Simulation summary

formula, system, theory, remark, stable charge with the Fermi level at the VBM of 4H-SiC [e], stable charge with the Fermi level at the CBM of 4H-SiC [e]
a Si vacancy near the interface of SiO2 on 4H-SiC(11-20), "5.3 Å into the 4H-SiC from interface 2, at a site bonded to 4 C", DFT (r2SCAN), one site in one model; shallow levels aren't counted; the defect moves or rebonds away from this site, 2, -3